Calculated properties

Q: What does rev-vdW-DF2 give for NbZrCN [P3m1, no. 156]?
A: The density of states N(E) averaged over approximately E<sub>F</sub> ± 0.4 eV is 0.289 states/eV per atom.

Q: What does HSE06 hybrid DFT give for Ti replacing Cr (Ti<sub>Cr</sub>) in Ga<sub>4</sub>Cr [R-3m, no. 166] (1/5 substitution)?
A: The density of states N(E) averaged over approximately E<sub>F</sub> ± 0.4 eV is 0.246 states/eV per atom.

Q: What does r2SCAN meta-GGA give for Sn<sub>7</sub>BeMn<sub>4</sub> [Cm, no. 8] (near configuration)?
A: The density of states N(E) averaged over approximately E<sub>F</sub> ± 0.4 eV is 0.565 states/eV per atom, the electron spin polarization in an energy window around E<sub>F</sub> is -28.26 %, the total spin moment per cell is 26.45 μB and the highest spin moment of any atom is 3.635 μB.

Q: What does r2SCAN+SOC give for Sc4GeAs2Se [P2/m]?
A: The density of states N(E) averaged over approximately E<sub>F</sub> ± 0.4 eV is 0.192 states/eV per atom.

Q: What does vdW-DF-C09 give for Ca2Pd3Sn2 [R3m]?
A: The density of states N(E) averaged over approximately E<sub>F</sub> ± 0.4 eV is 0.518 states/eV per atom.

Q: What does r2SCAN meta-GGA give for CuY<sub>8</sub>Te<sub>4</sub>Se<sub>3</sub> [R-3m, no. 166]?
A: The density of states N(E) averaged over approximately E<sub>F</sub> ± 0.4 eV is 0.441 states/eV per atom.

Q: What does r2SCAN meta-GGA give for a neutral missing vanadium atom (Va<sub>V</sub>) (site 1 of 2) in V<sub>2</sub>CGe [R3m, no. 160] (28 atoms/cell)?
A: The density of states N(E) averaged over approximately E<sub>F</sub> ± 0.4 eV is 0.559 states/eV per atom.

Q: What does HSE06 hybrid DFT give for a neutral missing Pd atom (v<sub>Pd</sub>) in AuPdSc<sub>2</sub> [P4/mmm, no. 123] (32 atoms/cell)?
A: The density of states N(E) averaged over approximately E<sub>F</sub> ± 0.4 eV is 0.540 states/eV per atom.

Task: estimate the r2SCAN-L result for a neutral missing Ba atom (v<sub>Ba</sub>) in Ga<sub>2</sub>CaBaSi<sub>2</sub> [P6<sub>3</sub>/mmc, no. 194] (36 atoms/cell).
Answer: density of states N(E) averaged over approximately E<sub>F</sub> ± 0.4 eV 0.344 states/eV per atom

Task: estimate the r2SCAN meta-GGA result for GaScMg [P6<sub>3</sub>/mmc, no. 194].
Answer: density of states N(E) averaged over approximately E<sub>F</sub> ± 0.4 eV 0.292 states/eV per atom

Task: estimate the DFT (PBEsol) result for Ta substituting for V (site 1 of 3) in V10Ga6C [P-31m] (1 in 20).
Answer: density of states N(E) averaged over approximately E<sub>F</sub> ± 0.4 eV 0.748 states/eV per atom

Q: What does HSE06 hybrid DFT give for B replacing C (B<sub>C</sub>) (site 1 of 2) in GeSi<sub>11</sub>C<sub>2</sub> [Cm, no. 8] (1/6 substitution)?
A: The density of states N(E) averaged over approximately E<sub>F</sub> ± 0.4 eV is 0.072 states/eV per atom.

Q: What does vdW-DF2 give for a neutral O interstitial defect (O<sub>i</sub>) in ZnNi<sub>7</sub> [Fm-3m, no. 225] (32 atoms/cell)?
A: The density of states N(E) averaged over approximately E<sub>F</sub> ± 0.4 eV is 1.295 states/eV per atom, the electron spin polarization in an energy window around E<sub>F</sub> is -34.27 % and the highest spin moment of any atom is 0.461 μB.

Q: What does r2SCAN meta-GGA give for Ag replacing Pt (Ag<sub>Pt</sub>) (site 2 of 3) in Pt<sub>3</sub>CoTi<sub>4</sub>Si<sub>4</sub> [Pm, no. 6] (1/6 substitution)?
A: The density of states N(E) averaged over approximately E<sub>F</sub> ± 0.4 eV is 0.498 states/eV per atom.

Q: What does r2SCAN+D3(BJ) give for Rh<sub>2</sub>IrTi<sub>3</sub> [P4/mmm, no. 123]?
A: The density of states N(E) averaged over approximately E<sub>F</sub> ± 0.4 eV is 0.959 states/eV per atom.

Task: estimate the HSE06 hybrid DFT result for Pd9Au2Ag [P4/mmm].
Answer: density of states N(E) averaged over approximately E<sub>F</sub> ± 0.4 eV 0.763 states/eV per atom

Q: What does BEEF-vdW give for Ga replacing Sn (Ga<sub>Sn</sub>) in Heusler SnCo<sub>2</sub>Mn (1/8 substitution)?
A: The density of states N(E) averaged over approximately E<sub>F</sub> ± 0.4 eV is 0.496 states/eV per atom, the electron spin polarization in an energy window around E<sub>F</sub> is 40.92 %, the total spin moment per cell is 39.42 μB and the highest spin moment of any atom is 3.238 μB.

Task: estimate the HISS result for a neutral missing Au atom (v<sub>Au</sub>) (next to 8 Au and 4 Zn) in Zn<sub>4</sub>Ag<sub>4</sub>Au<sub>5</sub> [P-1, no. 2] (26 atoms/cell).
Answer: density of states N(E) averaged over approximately E<sub>F</sub> ± 0.4 eV 0.262 states/eV per atom

Task: estimate the WC result for Fe replacing Ag (Fe<sub>Ag</sub>) in Ag<sub>3</sub>Pt [Pm-3m, no. 221] (dopant: Fe, 16.7%).
Answer: density of states N(E) averaged over approximately E<sub>F</sub> ± 0.4 eV 0.572 states/eV per atom, electron spin polarization in an energy window around E<sub>F</sub> -53.90 %, total spin moment per cell 3.713 μB and highest spin moment of any atom 3.234 μB

Q: What does DFT (PBEsol) give for Fe replacing Au (Fe<sub>Au</sub>) in AlAu [Pnma, no. 62] (dopant: Fe, 12.5%)?
A: The density of states N(E) averaged over approximately E<sub>F</sub> ± 0.4 eV is 0.312 states/eV per atom, the electron spin polarization in an energy window around E<sub>F</sub> is -14.41 % and the highest spin moment of any atom is 1.330 μB.

Q: What does HSE06 hybrid DFT give for C substituting for N (site 1 of 2) in Hf2ZrN2 [R3m] (1 in 14)?
A: The density of states N(E) averaged over approximately E<sub>F</sub> ± 0.4 eV is 0.429 states/eV per atom.

Q: What does SG4 give for a neutral missing Pd atom (v<sub>Pd</sub>) (site 2 of 3) in Ga<sub>3</sub>Pd<sub>4</sub>Ca<sub>2</sub>Sb [P-4m2, no. 115] (30 atoms/cell)?
A: The density of states N(E) averaged over approximately E<sub>F</sub> ± 0.4 eV is 0.444 states/eV per atom.

Task: estimate the r2SCAN+D3(BJ)-ATM+SOC result for InZn<sub>4</sub>Ba<sub>2</sub>Ge<sub>3</sub> [P-4m2, no. 115].
Answer: density of states N(E) averaged over approximately E<sub>F</sub> ± 0.4 eV 0.264 states/eV per atom

Task: estimate the DFT-LDA result for HfTiNi2Cu2In2 [P-4m2].
Answer: density of states N(E) averaged over approximately E<sub>F</sub> ± 0.4 eV 0.489 states/eV per atom